DFT results

[HSE06 with charged-cell correction] SiC (polytype 4H, dopant Be, dopant concentration 10^16.1/cm³, growth temp. 2000 °C, anion share 1): acceptor level = 0.377 eV
[VASP (PBEsol with hybrid band edges)] cubic-phase GaN containing 10^15 magnesium atoms/cm³ and 10^19 indium atoms/cm³, grown in 10^0 bar of hydrogen at 860 °C (anion share 1) and subsequently heat-treated at 850 °C (remark: hydrogen from H2 or its compound with the anion, whichever gives it the lower chemical potential): acceptor level = 0.127 eV